We ran GGA-PBEsol on TaNSe in P2<sub>1</sub>/c (-0.8% uniaxial strain along [010]) and found that its electronic DOS in a window of about ±0.4 eV centered on the Fermi energy is 0.147 states/eV per atom, its strain energy E<sub>s</sub> is 0.552 meV/atom and its σ (uniaxial, tension positive) is -1.590 GPa. When Pt<sub>10</sub>AuAlP<sub>2</sub> in Pmmm is calculated with GGA-PBE (remark: doubtful), the electronic DOS in a window of about ±0.4 eV centered on the Fermi energy is 0.464 states/eV per atom. When MnFe2Ni9 in Cmmm (-0.8% biaxial strain in the (001) plane) is calculated with BLYP, the electronic DOS in a window of about ±0.4 eV centered on the Fermi energy is 0.763 states/eV per atom, the spin polarization around the Fermi energy is -38.92 % and the maximum local spin moment is 3.108 μB. When CuAlCr4S8 in F-43m (+2% biaxial strain in the (111) plane) is calculated with PW91 (remark: doubtful), the electronic DOS in a window of about ±0.4 eV centered on the Fermi energy is 0.090 states/eV per atom and the spin polarization around the Fermi energy is 28.72 %. When Zr2WMo3N6 in P3m1 (+2% biaxial strain in the (11-20) plane) is calculated with GGA-PBEsol, the electronic DOS in a window of about ±0.4 eV centered on the Fermi energy is 0.379 states/eV per atom, the strain energy E<sub>s</sub> is 17.38 meV/atom and the avg. in-plane stress (+ = tension) is 13.18 GPa. We ran WC on Ta5WN6 in Pmm2 and found that its electronic DOS in a window of about ±0.4 eV centered on the Fermi energy is 0.206 states/eV per atom. When HfZr<sub>5</sub>N<sub>6</sub> in P2/m is calculated with GGA-PBEsol, the electronic DOS in a window of about ±0.4 eV centered on the Fermi energy is 0.315 states/eV per atom, the polycrystalline shear modulus in the Voigt-Reuss-Hill approximation is 159.9 GPa and the Young's modulus (Voigt–Reuss–Hill average) is 400.9 GPa. We ran GFN1-xTB (tight binding) on Mo₃ReS₅Se₃ in P3m1, no. 156 (+2.4% uniaxial strain parallel to [112̄0]) (remark: doubtful: it relaxed to a cell whose proportions differ from the given one's by over 8%) and found that its electronic DOS in a window of about ±0.4 eV centered on the Fermi energy is 0.291 states/eV per atom, its strain energy E<sub>s</sub> is 3.127 meV/atom and its σ (uniaxial, tension positive) is 2.345 GPa. We ran rSCAN on Fe<sub>3</sub>GaC in Pm-3m (no spin) and found that its electronic DOS in a window of about ±0.4 eV centered on the Fermi energy is 1.191 states/eV per atom. When Ru<sub>2</sub>CoNiSi<sub>8</sub> in R3m is calculated with r²SCAN, the electronic DOS in a window of about ±0.4 eV centered on the Fermi energy is 0.334 states/eV per atom. We ran GGA-PBE on Ni<sub>7</sub>Si<sub>4</sub> in P-6m2 and found that its electronic DOS in a window of about ±0.4 eV centered on the Fermi energy is 0.479 states/eV per atom. We ran PBE+D4 on Al<sub>3</sub>B<sub>5</sub>N<sub>8</sub> in P3m1 and found that its electronic DOS in a window of about ±0.4 eV centered on the Fermi energy is 0.176 states/eV per atom.